With LDA, we obtain for TaVSe5 (space group I4mm) a density of states N(E) averaged over approximately EF ± 0.2 eV of 0.717 states/eV per atom and a largest local magnetic moment (spin contribution) of 0.000 μB.
Calculations on alpha-tungsten disilicide (-1% biaxial strain in the (100) plane) with WC yield a density of states N(E) averaged over approximately EF ± 0.2 eV of 0.083 states/eV per atom.
With r2SCAN+D3(BJ), we obtain for MoRu3 (space group P63/mmc) a density of states N(E) averaged over approximately EF ± 0.2 eV of 0.885 states/eV per atom.
Calculations on Sn2Ge3Si3 (space group Cm) with r2SCAN yield a density of states N(E) averaged over approximately EF ± 0.2 eV of 0.019 states/eV per atom.
With WC, we obtain for CoV2S2Se2 (space group Cm) a density of states N(E) averaged over approximately EF ± 0.2 eV of 0.662 states/eV per atom.
With PBEsol, we obtain for Pb2FeSnO6 (space group P4/mmm) (remark: doubtful) a density of states N(E) averaged over approximately EF ± 0.2 eV of 0.102 states/eV per atom and a near-EF spin polarization of -15.36 %.
Calculations on Fe3Pt2Ni (space group P4/mmm) (on the lattice of Fe3Co2Ni) with WC yield a density of states N(E) averaged over approximately EF ± 0.2 eV of 1.261 states/eV per atom, a near-EF spin polarization of -33.25 % and a largest local magnetic moment (spin contribution) of 2.587 μB.
With LDA, we obtain for TiPtSiP (space group P4/nmm) a density of states N(E) averaged over approximately EF ± 0.2 eV of 0.477 states/eV per atom.
With PW91, we obtain for Mn2CoNiSb2 (space group R3m) (+1.6% biaxial strain in the (11-20) plane) (remark: doubtful: the average over energy may be far from the value at the Fermi level itself, and can even change the other way) a density of states N(E) averaged over approximately EF ± 0.2 eV of 0.450 states/eV per atom and a near-EF spin polarization of 69.92 %.
With WC, we obtain for ZrTiSiGe (space group Pmm2) (-1.5% uniaxial strain along [100]) a density of states N(E) averaged over approximately EF ± 0.2 eV of 0.514 states/eV per atom and a ⟨vF⟩ of 3.806 10⁵ m/s.
With PBEsol, we obtain for CrFeTe2 (space group P-3m1) a density of states N(E) averaged over approximately EF ± 0.2 eV of 0.472 states/eV per atom, a ⟨vF⟩ of 3.875 10⁵ m/s, a near-EF spin polarization of 69.35 % and a largest local magnetic moment (spin contribution) of 2.815 μB.
Calculations on tistarite (titanium(III) oxide) with r2SCAN (remark: doubtful) yield a density of states N(E) averaged over approximately EF ± 0.2 eV of 0.283 states/eV per atom.
With AM05, we obtain for CaCu2Ge2 (space group I4/mmm) a density of states N(E) averaged over approximately EF ± 0.2 eV of 0.304 states/eV per atom.
Calculations on niobium nitride (space group Fm-3m) (on the lattice of ZrN) with r2SCAN yield a density of states N(E) averaged over approximately EF ± 0.2 eV of 0.569 states/eV per atom.
Calculations on SnAsGe2 (space group Pmm2) (at 8 GPa) with PBEsol (remark: doubtful) yield a density of states N(E) averaged over approximately EF ± 0.2 eV of 0.362 states/eV per atom.
With PBE, we obtain for a two-dimensional (2D) nanosheet of CoSb2S4 a density of states N(E) averaged over approximately EF ± 0.2 eV of 0.393 states/eV per atom and a largest local magnetic moment (spin contribution) of 0.910 μB.